tetragonal Pt5Zr3 [P4/mmm]
functional: r2SCAN
Fermi-level density of states g(E_F) in the presence of SOC: 0.40 per eV per atom
SOC-corrected cohesive energy: 6.41 eV atom⁻¹

tetragonal Pd12Sn3Te [P4/mmm]
functional: r2SCAN
Fermi-level density of states g(E_F) in the presence of SOC: 0.32 per eV per atom

orthorhombic BaGa5PdPt [Imm2]
functional: r2SCAN
Fermi-level density of states g(E_F) in the presence of SOC: 0.28 per eV per atom

Ta2CrAl3 [R-3m]
functional: r2SCAN
Fermi-level density of states g(E_F) in the presence of SOC: 0.49 per eV per atom
SOC-corrected cohesive energy: 5.15 eV atom⁻¹